According to r2SCAN+rVV10, the reaction Ge-Se + H2 → Ge-H + H-Se of one molecule with one Ge-Se bond in a-GeSe₂ (one 2.37 Å bond taken as typical, in a 98° Ge–Se–Ge linkage with 4 Se on the attacked Ge and 2 Ge on the leaving-group Se, once the product has formed) (remark: a learned potential made the glass) has a separation between the Ge under attack and the departing Se of 3.59 Å, a distance from the molecule-derived attacking H to the attacked Ge site of 1.53 Å, a H–H separation between the attacking and transferring atoms of the molecule of 3.71 Å and a distance between the leaving-group selenium and the transferring hydrogen of 1.48 Å.